[r²SCAN ΔSCF on r²SCAN+rVV10 geometries] clean c-TaN(100) with a distorted structure, surface Ta atom (bonded to H and 5 N, and to B of the adsorbate; 0.6 Å below the adsorbate-free surface's top heavy atom; one of 2 alike) beside reacted B2H6 (rearranged), coverage 0.65 per nm² (remark: its lab check passed, but had no case like this; the thin slab distorts; the surface is metastable, as it has a lower form; the slab is probably too thin, so it may be 0.4 eV off; other products may be lower): ΔBE(Ta 4f7/2) vs. the substrate peak = -0.25 eV, initial-state contribution to the substrate-referenced tantalum 4f7/2 binding-energy shift = -0.39 eV, final-state component of the Ta 4f7/2 CLS (referenced to the substrate line) = 0.14 eV